First-principles data

## the gas-phase reaction Zn(iBu)2 → Zn(iBu) + iBu
a collision-limit estimate on ωB97M(2)//PBE0-D3(BJ) results
remark: not checked against measurements
log₁₀ of the upper-bound high-pressure-limit rate coefficient in s⁻¹ at 200 °C: -12.3
log₁₀ of the upper-bound high-pressure-limit rate coefficient in s⁻¹ at 300 °C: -6.5
log₁₀ of the upper-bound high-pressure-limit rate coefficient in s⁻¹ at 400 °C: -2.4

## Cl substituting for Cu at the coincidence interface of Al-terminated θ-CuAl2(001) with O-terminated α-quartz SiO2(0001), solute at an Cu site, 1.3 Å from the interface plane, 1.08 nm² of interface per solute atom, matching 3:5 surface unit cells, rotated 15°, SiO$_2$ at 3.5% and -0.4% strain
DFT-r2SCAN results
remark: not checked against measurements; an idealized interface, with no sites tried inside the SiO2; the partner has distorted; a lower structure may exist; the solute relaxes over 1 Å off that site
ΔE$_{seg}$ from a substitutional site in bulk CuAl$_2$ (negative = attractive): -1.92 eV

## reactant complex of the gas-phase oxidative addition Ru(dmbd)(CO)2 + CH3OH → RuH(CH3O)(dmbd)(CO)2, singlet; dmbd: 2,3-dimethylbutadiene
PBE0-D3(BJ)//ωB97X-D3(BJ) results
remark: not checked against measurements
ΔH(298 K) relative to separated reactants: -62.8 kJ/mol

## (2×1)-reconstructed Si(100) surface with each dimer atom capped by one Cl, Si atom (in H2ISi; bonded to 2 H and I, and to Cl of the surface) of reacted SiH2I2 (split into ClH2ISi (with Cl from the slab, with no bond to the surface) and I (on Si)), adsorbed at an areal density of 0.85/nm²
HSE06 ΔSCF on r2SCAN+rVV10 geometries results
remark: its lab check passed, but had no case like this; other products may be lower
Si 2p3/2 core-level binding energy (CLBE, from the surface's pre-adsorption vacuum level, aligned to one measured peak): 107.62 eV
binding energy offset of the silicon 2p3/2 photoemission peak from the substrate's own peak: 2.55 eV

## nickel disilicide (space group Fm$\bar{3}$m), slip on (001) with slip vector [100], glide-plane interlayer distance 1.39 Å, stretched 3% perpendicular to the slip plane, enthalpy at that constant normal stress
PBEsol on r2SCAN geometries results
remark: not checked against measurements
unstable stacking fault energy γ$_{usf}$ with in-plane relaxation also allowed: 1405 mJ/m²

## Ta in place of one Si atom 2.7 Å below the Si-terminated IrSi(011) surface, axes b < a < c
RPBE on rescaled rev-vdW-DF2 geometries results
remark: the same calculation in rev-vdW-DF2 missed its lab check on pure metals; a whole plane shifted sideways, so it may depend on the slab's size
substitution energy of Ta for Si relative to bulk Ta and bulk Si: 0.52 eV

## clean TiN(100), reaction BuPO3H2 → O2P(OH)Bu* + H* (by O-H scission, with the H going to the surface's N; BuPO3H2 = butylphosphonic acid), in-plane cell area 1.16 nm², pressure of the gas 10 Pa
transition-state theory on rev-vdW-DF2//r2SCAN+rVV10 results
remark: this method missed its lab check on sticking probabilities; no saddle was found; the adsorbed molecule has all but reacted
log10 of the one-way (forward) rate per site in s⁻¹ at 250 °C, with no reverse reaction: 4.3

## cubic boron nitride, C-for-B substitution (C$_{\mathrm{B}}$), in the q = -1 charge state
DFT-r2SCAN results
remark: such values missed their lab check
initial-state N 1s core-level binding-energy shift relative to the perfect crystal (single atom 1.5 Å from the defect center, lower value of the 2 inequivalent sites at that distance): 0.00 eV
initial-state ΔE$_B$(N 1s) w.r.t. perfect crystal (avg. of 2 atoms at r = 1.5 Å from defect center, higher-valued of 2 site types at this r): 0.43 eV
defect-induced change in the 1s binding energy of one nitrogen atom 2.4 Å from the center of the defect (initial-state model, relative to the perfect crystal): -2.91 eV
mean N 1s BE shift vs. defect-free bulk in the initial-state approximation (2 atoms 2.5 Å from the defect centre, lower-valued of 2 groups at this distance): -0.61 eV
initial-state chemical shift of the nitrogen 1s binding energy, referenced to the perfect lattice, for the atom with the higher value of 2 distinct kinds lying 2.5 Å from the centre of the defect: -0.43 eV
defect-induced change in the 1s binding energy of one nitrogen atom 3.6 Å from the center of the defect (initial-state model, relative to the perfect crystal): -2.30 eV

## TiTaN$_2$ (space group I4$_1$/amd), vacancy-mediated migration of Al, ordered alloy, substitutional on the N site, paired with a N vacancy
optB86b-vdW on r2SCAN geometries results
remark: not checked against measurements; activation energies built on it missed their lab check
E$_m$ along [010]: 1.84 eV
upper limit on the migration energy for diffusion in all three dimensions: 1.84 eV
maximum saddle-point energy of the dopant-moving jumps, with the lowest dopant–vacancy pair as zero: 1.02 eV

## reaction Al(hfac)(CH3)* → Al(hfac)* + CH3* on Ru(0001), hfac: hexafluoroacetylacetonate
harmonic transition-state theory on r2SCAN+rVV10//rev-vdW-DF2 results
remark: the same calculation in rev-vdW-DF2 missed its lab check on barriers
log10 of the rate constant of the forward reaction in s⁻¹ at 200 °C: 3.4
log10 of the rate constant of the forward reaction in s⁻¹ at 300 °C: 4.9
log10 of the rate constant of the forward reaction in s⁻¹ at 400 °C: 5.9
log10 of the reverse rate coefficient in s⁻¹ per surface site at 300 °C, for unit coverages of the reacting species: 6.3

## CH3C(CH3)NC(CH3)O adsorbed on Cu(111)
r2SCAN+rVV10//rev-vdW-DF2 results
remark: the same calculation in rev-vdW-DF2 missed its lab check on binding energies
harmonic ΔG$_{ads}$ at 200 °C, 10 Pa: 0.23 eV
harmonic ΔG$_{ads}$ at 300 °C, 10 Pa: 0.55 eV
harmonic ΔG$_{ads}$ at 400 °C, 10 Pa: 0.86 eV

## reaction of a surface-bound acac ligand with one O adatom yielding surface-bound CH$_3$C(O)CC(CH$_3$)O and OH on the (110) face of Mo, acac: acetylacetonate
rev-vdW-DF2 results
d$_{TS}$(C-H), breaking bond: 1.62 Å
TS H···O distance (bond formation): 1.31 Å
magnitude of the TS imaginary frequency with the slab atoms held fixed: 1610 1/cm
q$_{ads}$(TS), net Bader charge: -2.71 e
ΔZPE‡ (forward): -0.15 eV